First-principles data

In the lab, bulk GeBiSbTe4 (trigonal, R-3m) shows a band gap of 0.2 eV. At the HSE06@PBE level, a sheet of GeBiSbTe4 in No. 12 (N = 2 layers) shows a calculated energy band gap of 0.85 eV.

According to TM, KAgReBr6 in P312 (remark: doubtful) has a calculated energy band gap of 0.91 eV.

According to DFT (PBEsol), the Ti2V2GaS8 (110) surface in No. 44 (thickness t = 4.8 Å) has a calculated energy band gap of 0.00 eV.

According to HSE06 hybrid DFT, the Pd6Au5Ag (001) surface in No. 10 (thickness t = 6.9 Å) has a calculated energy band gap of 0.00 eV.

At the r2SCAN meta-GGA level, the (100) surface of TlIn4I5 in Immm (7.2 Å film) shows a calculated energy band gap of 1.38 eV.

According to r2SCAN meta-GGA, BaPtAuAsSb in No. 129 has a calculated energy band gap of 0.00 eV.

According to DFT (PBEsol), Y4NiPd3Si2 in Cm has a calculated energy band gap of 0.00 eV.

According to HSE06 hybrid DFT, the ScPbIO6 (11-20) surface in No. 149 (thickness t = 5.4 Å) has a calculated energy band gap of 3.49 eV.

According to TASK, SrAuIn in Pnma has a calculated energy band gap of 0.00 eV.

At the HSE03 level, HgZn4Te5 in Imm2 shows a calculated energy band gap of 1.37 eV.

According to HSE06 hybrid DFT, Be4SiGe3P2Sb2As4 in P1 has a calculated energy band gap of 0.52 eV.

According to r2SCAN+SOC, the Hf2BN (100) surface in No. 63 (thickness t = 8.3 Å) has a calculated energy band gap of 0.00 eV.